AuAgCuZn (F-43m) | DFT (r2SCAN) | electron-phonon coupling constant λ: 0.372 | electron mean free path (EMFP) at 300 K: 14.89 nm
Au<sub>10</sub>SnGe (P-1) | hybrid DFT (HSE06) | N(E) within ~0.4 eV of E<sub>F</sub>: 0.268 states/eV per atom | mixing energy relative to Au<sub>5</sub>Ge and Au<sub>5</sub>Sn in the C2/m structure: -0.564 meV/atom
Hf<sub>3</sub>Se<sub>3</sub>S<sub>2</sub>Te (P1) | DFT (r2SCAN) (remark: doubtful: it includes the strain energy of another functional's geometry) | formation energy from the elements: -1.54 eV/atom
HfPdAgSi<sub>2</sub> (I-4m2) | DFT (r2SCAN) | average volume per atom: 16.1 Å3/atom
Ba4Pd3PtTe4 (C2) | SevenNet-l3i5 (machine-learned potential) | average volume per atom: 30.3 Å3/atom
MoTe<sub>2</sub> (P-6m2), +1% (0001) biaxial strain | rev-vdW-DF2 | strain energy per atom: 2.242 meV/atom | mean biaxial stress (tension positive): 1.312 GPa
Cu<sub>2</sub>VTeS<sub>3</sub> (Cm) | r2SCAN+D3(BJ) | shortest bond length from Te to its first coordination sphere: 2.541 angstrom | d<sub>max</sub> from Te to its first coordination shell: 2.550 angstrom
NiPtO<sub>3</sub> (R-3) | CHGNet 0.3.0 (machine-learned potential) | lowest ω<sub>opt</sub>(Γ) (< 0 if imaginary): 123.3 cm⁻¹
PbBr3 (C2/m), +1.12% shear strain between [100] and [010] | GW (G₀W₀@HSE06) | calculated minimum direct energy gap: 3.902 eV
Mg<sub>3</sub>ZnSi<sub>2</sub> (Pn-3m) | r2SCAN+D4 | formation energy from the elements: -0.12 eV/atom
Hf<sub>4</sub>CB<sub>3</sub> (P4/mmm) | hybrid DFT (HSE06) | N(E) within ~0.2 eV of E<sub>F</sub>: 0.300 states/eV per atom
Al<sub>2</sub>PAs (R-3m), +2.4% (0001) biaxial strain | revTPSS | calculated band gap E<sub>g</sub>: 0.00 eV